Computed values

monoclinic Co3Ni3Sn4S4 [Cm, monoclinic]
functional: SevenNet-l3i5 (machine-learned potential)
average volume per atom: 16.4 Å³ per atom

monoclinic YB2C2 [C2/m, monoclinic], neutral interstitial H atom, 30 atoms per supercell
functional: DFT (r2SCAN)
greatest distance moved by any host atom: 0.192 Å

MoP [P-6m2], (11-20) surface, 9.6 Å film
functional: optB88-vdW
remark: doubtful: it includes the strain energy of another functional's geometry
surface formation energy: 2.58 J/m2

HgZnS2 [R3m], (11-20) surface, 5.9 Å film
functional: DFT (PBE)
surface formation energy: 0.37 J/m2

(001) orthorhombic ZrPtSi surface [Pnma, orthorhombic], 7.5 Å thin film
functional: PET-OMAD-S (machine-learned potential)
surface formation energy: 2.37 J/m2

trigonal ZnSnAs2 [P3m1, trigonal], neutral Zn vacancy, 36 atoms per supercell
functional: DFT (LDA)
remark: doubtful
total spin magnetic moment of the cell: 0.174 μB
largest atomic spin magnetic moment: 0.033 μB

ScBS2O [Cc]
functional: DFT (r2SCAN)
remark: doubtful: the cell and its end members may not have kept one structure
energy relative to the composition-weighted average of ScBO3 and ScBS3 in their R-3c forms: 17.66 meV/atom

monoclinic ordered CoGe0.5Si0.5 [P2_1, monoclinic], neutral interstitial N atom, 32-atom supercell, referenced to the pure elements
functional: DFT (r2SCAN)
defect formation energy: 2.35 eV

trigonal Hf3ZrS4Se4 [P3m1, trigonal], two-dimensional (2D) nanosheet, 2-layer-thick film
functional: PBE+D3(BJ)
CBM depth below vacuum: 5.10 eV

cubic Ba2YTaO6
functional: DFT (PBEsol)
formation energy: -3.27 eV per atom

monoclinic CdTaVO6 [Cm, monoclinic]
functional: DFT (PBEsol)
average volume per atom: 12.5 Å³ per atom

monoclinic HfPtS4 [P2/m, monoclinic]
functional: r2SCAN+rVV10
remark: doubtful: the cell's symmetry or starting geometry may have kept it from a lower structure
average electron effective mass: 0.43 m0